{"formula": "K in place of Pb at the head-to-tail 90° domain wall on (101) in tetragonal PbTiO3", "case": "charge -1, defect at (0, 0, 0) of the non-polar parent's cell, one defect per 89 Å² of wall", "xc": "r²SCAN on r²SCAN+rVV10 geometries", "remark": "not checked against measurements; a lower bound", "barrier for the same area of wall without the defect [eV]": 0.047}
{"formula": "isolated system of one neutral rubidium atom and one neutral tin atom", "case": "lowest electronic state found, spin-unrestricted", "xc": "scalar-relativistic r²SCAN", "net number of unpaired spins (1.3 Å apart)": 1, "net number of unpaired spins (1.4 Å apart)": 1, "net number of unpaired spins (1.5 Å apart)": 1, "net number of unpaired spins (1.6 Å apart)": 1, "net number of unpaired spins (1.8 Å apart)": 1, "net number of unpaired spins (2 Å apart)": 1}
{"formula": "w-ZnO(101̄0) (wurtzite) following HF adsorption on the clean surface to θ = 8.9 nm⁻²", "case": "removal of one surface atom as ZnF2(g), 1.34 nm² cell", "xc": "rev-vdW-DF2//r²SCAN+rVV10", "remark": "not checked against measurements; a rebuilt layer, which a real surface needn't reach; an upper bound", "removal energy (at the easiest site found, with any ligands taken from the surface) [eV]": 2.54}
{"formula": "tetragonal (P42/nmc) ZrO2 with Si on 6.25% of the cation sites", "case": "clamped to the polar phase's (111) plane at -1% biaxial strain, in its own lowest orientation, one quasi-random Zr30Si2O64 cell", "xc": "r²SCAN+rVV10", "mean Bader charge of Si [e]": 3.31, "mean Bader charge of Zr [e]": 2.69, "mean Bader charge of O [e]": -1.37}